Calculated properties

At the DFT (PBEsol) level, the (100) surface of Ga₂InPAs₂ (space group I4̄m2, no. 119) (t_film = 8.1 Å) shows a surface energy of 0.65 J/m2.
At the DFT (PBE) level, the (010) surface of Cu₅Ni (space group C2/m, no. 12) (t_film = 7.2 Å) shows a surface energy of 1.63 J/m2.
According to PET-MAD-S 1.6 (machine-learned potential), the (112̄0) surface of AlCuAg (space group P3m1, no. 156) (t_film = 7.0 Å) has a surface energy of 1.20 J/m2.
According to DFT (r2SCAN), the (010) surface of CrTi₂N₃ (space group Immm, no. 71) (t_film = 8.3 Å) has a surface energy of 1.28 J/m2.
At the DFT (r2SCAN) level, the (001) surface of MoTa₆ (space group C2/m, no. 12) (t_film = 14.5 Å) (remark: doubtful: it includes the strain energy of another functional's geometry) shows a surface energy of 2.96 J/m2.
At the rigid-ion Morse (force field) level, the (111) surface of cuprite copper(I) oxide (t_film = 7.4 Å) shows a surface energy of 0.73 J/m2.
At the DFT (PBEsol) level, the (001) surface of rock salt lead(II) selenide (t_film = 15.2 Å) shows a surface energy of 0.26 J/m2.
According to PET-MAD-S 1.6 (machine-learned potential), the (112̄0) surface of Ga₂NAs (space group R3m, no. 160) (t_film = 7.3 Å) has a surface energy of 0.26 J/m2.
According to DFT (PBE), the (101̄0) surface of wurtzite zinc(II) selenide (space group P6₃mc, no. 186) (t_film = 10.5 Å) has a surface energy of 0.28 J/m2. Experimentally, ZnSe (F-43m) has a surface energy of 0.6 J/m² ((110) face, fracture energy, fracture experiments).
At the DFT (r2SCAN) level, the (001) surface of Al₂Cu₂Pt (space group C2/m, no. 12) (t_film = 13.4 Å) shows a surface energy of 1.63 J/m2.
At the SevenNet-0 (machine-learned potential) level, the (112̄0) surface of CrSi (chromium monosilicide) (space group P6₃/mmc, no. 194) (t_film = 6.2 Å) shows a surface energy of 0.31 J/m2.
At the PET-OMat-S+D3(BJ) (machine-learned potential) level, the (010) surface of ordered ZnS₀.₄Se₀.₂Te₀.₄ (space group Imm2, no. 44) (t_film = 8.2 Å) shows a surface energy of 0.50 J/m2.